Simulation summary

(100)-oriented BaCaSb surface (#129), d_slab = 7.4 Å | r2SCAN | workfunction 2.80 eV
YAl (Cmcm), (001) surface, 11.0 Å film | HSE06 | workfunction 3.48 eV
Mo2VO6 (P42/mnm), (001) surface, 16.6 Å film | r2SCAN (remark: doubtful: the cell's symmetry or starting geometry may have kept it from a lower structure) | workfunction 4.42 eV
(10-10)-oriented Y3FeAl3Sn2 surface (#189), d_slab = 12.4 Å | HSE06 | workfunction 3.23 eV
(110)-oriented Y2PdGa surface (#225), d_slab = 7.4 Å | r2SCAN | workfunction 3.57 eV
MoPt5, (010) film, about 12 Å thick, with nickel in place of the outermost platinum | PBEsol | workfunction 4.64 eV
(311)-oriented fcc palladium surface, d_slab = 5.8 Å | HSE06 | workfunction 5.04 eV [experiment: Pd (Fm-3m): work function 4.99 eV (value at 0 K, vacuum thermionic emission)]
Pt3Au (P4/mmm), (110) surface, 7.9 Å film | r2SCAN | workfunction 5.61 eV
(100)-oriented TiWO3 surface (#12), d_slab = 5.2 Å | r2SCAN | workfunction 4.63 eV
Sc3Rh (Pnma), (010) surface, 8.4 Å film | r2SCAN+SOC | workfunction 2.99 eV
(110)-oriented Ni4ZnAl3 surface (#123), d_slab = 8.1 Å | r2SCAN | workfunction 4.87 eV
IrRh2In4, (10-11) film, about 8 Å thick (on the ordered crystal's own axes), with Al for the outermost In | HSE06 | workfunction 4.17 eV